Computed values

According to DFT-HSE06, Na2LaYS4 (space group P2/m) has a formation enthalpy of -2.03 eV atom⁻¹.
At the DFT-PBEsol level, Fe2Mn3Pd4 (space group C2/m) (remark: not the ground state) shows an average volume per atom of 13.7 Å3/atom.
According to DFT (LDA), C7Br9N (space group Fdd2) (remark: doubtful: it includes the strain energy of another functional's geometry) has a formation enthalpy of 0.04 eV atom⁻¹.
According to SevenNet-0 (machine-learned potential), NbWCN (space group P3m1) (under 6 GPa) has an average volume per atom of 10.8 Å3/atom.
According to optB86b-vdW, rubidium cobalt trifluoride (space group P4/mmm) has a net magnetic moment μ of 0.00 μB/atom.
According to r2SCAN+rVV10, InAlS2 (space group Ima2) has an electron effective mass m* of 0.34 m_0.
According to r2SCAN+D3(BJ), C2H8MgN2O4S2 (space group P21/c) (at 8 GPa) has an electron effective mass m* of 1.12 m_0.
At the r2SCAN+D3(BJ) level, carbon bisulfide (space group R-3c) (under 1 GPa) shows an average volume per atom of 23.3 Å3/atom.
According to EAM (force field), Co4Cu5 (space group I4/mmm) has an average volume per atom of 11.5 Å3/atom.
According to DFT-PBEsol, CoAg8 (space group I4/mmm) has a net magnetic moment μ of 0.18 μB/atom.
According to PET-OMat-S (machine-learned potential), NbRuFeIn (space group F-43m) has an average volume per atom of 15.5 Å3/atom.
At the DFT-PBEsol level, Ta2MoPd9 (space group P4/mmm) (+3.6% biaxial strain in the (001) plane) shows a strain along the (001) plane normal of -4.341 %.